{"formula": "NiAl", "sg": "Pm-3m", "case": "(3 -1 1) surface plane, unreconstructed, vicinal to Al-ended (100), lowest-energy edge termination in PBEsol at midway chemical potentials, whose least coordinated atom is Al with 7 neighbours, with 1 fewer Al atom per period than the crystal and its terraces would have", "xc": "LDA on rescaled PBEsol geometries", "remark": "not checked against measurements", "E_vac − EF [eV]": 4.46}
{"formula": "Cu", "sg": "Fm-3m", "case": "(7 5 -1) surface plane, unreconstructed, vicinal to (110)", "xc": "PBEsol", "remark": "not checked against measurements", "E_vac − EF [eV]": 4.46}
{"formula": "Al3Ti", "sg": "I4/mmm", "case": "(001) surface, outer planes as cut: AlTi/Al2/AlTi/Al2 at depths of 0.0/2.2/4.3/6.5 Å, axes: 3.8 × 3.8 × 8.6 Å", "xc": "optB88-vdW//rev-vdW-DF2", "remark": "not checked against measurements", "E_vac − EF [eV]": 4.43}
{"formula": "CuAl", "sg": "C2/m", "case": "(310) surface, outer planes as cut: Cu/Cu/Al/Cu at depths of 0.0/0.3/0.5/0.8 Å, axes: 12.1 × 4.1 × 6.9 Å", "xc": "r2SCAN+rVV10//rev-vdW-DF2", "remark": "not checked against measurements", "E_vac − EF [eV]": 4.59}
{"formula": "Co(0001) with Ta on 1/4 of the lattice sites of the first layer", "xc": "r2SCAN+rVV10", "remark": "the added element's arrangement is assumed", "E_vac − EF [eV]": 4.91}
{"formula": "Mo(110) with Sb in a quarter of its top layer", "xc": "r2SCAN+rVV10", "remark": "the added element's arrangement is assumed", "E_vac − EF [eV]": 4.38}
{"formula": "Ir(111) with Sn on 1/4 of the lattice sites of the first layer", "xc": "PBEsol", "remark": "the added element's arrangement is assumed", "E_vac − EF [eV]": 4.82}
{"formula": "bare tetragonal W2N(001), of the β-Mo2N type", "xc": "RPBE on r2SCAN+rVV10 geometries", "remark": "the surface is metastable, as it has a lower form", "E_vac − EF [eV]": 3.70}
{"formula": "Ta", "sg": "Im-3m", "case": "(5 5 -2) surface plane, unreconstructed, vicinal to (110)", "xc": "PBEsol", "remark": "not checked against measurements", "E_vac − EF [eV]": 4.32}
{"formula": "Mo3Al", "sg": "Pm-3n", "case": "(110) surface plane, outer planes as cut: Al2/Mo2/Mo2/Mo2 at depths of 0.0/0.9/1.8/2.6 Å", "xc": "r2SCAN+rVV10//rev-vdW-DF2", "remark": "not checked against measurements", "E_vac − EF [eV]": 4.32}
{"formula": "NiSi2", "sg": "Fm-3m", "case": "(110) surface plane", "xc": "optB88-vdW//rev-vdW-DF2", "remark": "not checked against measurements", "E_vac − EF [eV]": 4.82, "expt.": "NiSi2 (Fm-3m): work function 5.03 eV"}
{"formula": "Pd2Si", "sg": "P-62m", "case": "(10-10) surface plane, outer planes as cut: Si/Pd/Pd2Si/Pd at depths of 0.0/0.4/1.9/3.4 Å", "xc": "RPBE//rev-vdW-DF2", "remark": "not checked against measurements", "E_vac − EF [eV]": 4.45, "expt.": "Pd2Si (P-62m): work function 5.1 eV"}